{"compound": "BiScO3", "space_group": "P2_1/c", "system": "(001) surface, film thickness 15.0 Å", "method": "HSE", "ionisation energy [eV]": 6.07}
{"compound": "SnBa2Ge", "space_group": "Amm2", "system": "(010) surface, film thickness 5.2 Å", "method": "MGGAC", "ionisation energy [eV]": 1.79}
{"compound": "Si4CGe3", "space_group": "P3m1", "system": "(11-20) surface, film thickness 9.2 Å", "method": "GGA-PBEsol", "surface energy γ [J m⁻²]": 0.51}
{"compound": "HgCdTe2", "space_group": "Pnma", "system": "(100) surface, film thickness 11.6 Å", "method": "GGA-PBEsol", "mean NN distance [Å]": 2.743, "vertical distance between the film's topmost and bottommost nuclei [Å]": 10.20, "min. internuclear distance [Å]": 2.703}
{"compound": "Sc5SiS4", "space_group": "I4/m", "system": "(110) surface, film thickness 11.6 Å", "method": "GGA-PBEsol", "work function Φ [eV]": 2.83}
{"compound": "Ga2ZnRuSc4", "space_group": "R-3m", "system": "(10-10) surface, film thickness 6.7 Å", "method": "r²SCAN", "mean NN distance [Å]": 2.706, "vertical distance between the film's topmost and bottommost nuclei [Å]": 5.504, "min. internuclear distance [Å]": 2.502}
{"compound": "Fe2Ru4MgGa", "space_group": "P4/mmm", "method": "r²SCAN", "N(E) within ~0.4 eV of EF [states/eV per atom]": 0.772, "spin polarization ratio near the Fermi energy [%]": 47.46, "maximum spin magnetic moment on a single atom [Bohr magnetons]": 2.955}
{"compound": "L12 PdCo3", "method": "EAM (force field)", "arithmetic mean of the Voigt and Reuss shear moduli [GPa]": 58.64, "Hill Young's modulus EH [GPa]": 158.2, "stiffness matrix element C11 [GPa]": 215.0, "stiffness matrix element C12 [GPa]": 154.1, "stiffness matrix element C44 [GPa]": 90.76, "Poisson's ratio (Hill)": 0.349}
{"compound": "InNi2Mg", "space_group": "P4/mmm", "system": "neutral V_Ni, periodic cell with 32 atoms", "method": "AM05", "N(E) within ~0.4 eV of EF [states/eV per atom]": 0.538}
{"compound": "CrPbCs2Cl6", "space_group": "I4/m", "system": "Ag_Pb, sublattice concentration 1/4", "method": "HISS", "M_tot per cell [Bohr magnetons]": 15, "maximum spin magnetic moment on a single atom [Bohr magnetons]": 3.529}
{"compound": "CuBa2O3", "space_group": "Immm", "system": "(100) surface, film thickness 5.6 Å", "method": "GGA-PBEsol", "remark": "doubtful", "N(E) within ~0.2 eV of EF [states/eV per atom]": 0.400}
{"compound": "Ni2HfSi2", "space_group": "I4/mmm", "system": "Cu_Si, sublattice concentration 1/10", "method": "r2SCAN+rVV10", "remark": "doubtful: it includes the strain energy of another functional's geometry", "substitution energy [eV]": 1.89}